DFT results

Formula	Case	Functional	Remark	Result
SiH adsorbed on Co/Si-terminated CoSi2(110)	-	r2SCAN+rVV10//rev-vdW-DF2	the same calculation in rev-vdW-DF2 missed its lab check	E_form using SiH4 gas and H2 gas as references -1.08 eV
substitutional Si on an Ga site near the amorphous SiO2/amorphous InGaZnO4 interface	3.0 Å into the amorphous InGaZnO4 from interface 2, at a site bonded to 4 O, Fermi level at the VBM of amorphous InGaZnO4, against Si and α-Ga	DFT-HSE06	one site in one model; a hybrid's energy for a metal is a doubtful reference; not checked against measurements	ΔEf, charge state +1 -5.33 eV